{"formula": "gaseous ScCl3(PH3)⁻", "case": "doublet, anion of: trichloro(phosphine)scandium", "xc": "ωB97X-D3(BJ)", "maximum bond angle θ(Cl-Sc-P) [deg]": 138}